{"compound": "H-terminated Si(100)-(2×1) (one H per dimer atom) after addition of 5.1 HF per nm²", "system": "recoil ejection of H from the surface, T = 0 K, cell area A = 1.18 nm², E_recoil = 4.345 eV, outward and ⊥ surface, outermost H bound to 1 surface Si, single trajectory", "method": "r2SCAN molecular dynamics", "highest force resisting the escape of H from the surface [eV/Å]": 2.93, "H height change z − z0 at the peak restoring force [Å]": 0.80, "emission angle with respect to the normal at the moment the hydrogen escapes the surface [degrees]": 45, "in-plane kinetic energy of H on leaving the surface [eV]": 0.23, "kinetic energy Ek of the slab as the hydrogen atom comes free of the surface [eV]": 0.06, "maximum slab-atom displacement d_max as the H clears the surface [Å]": 0.18}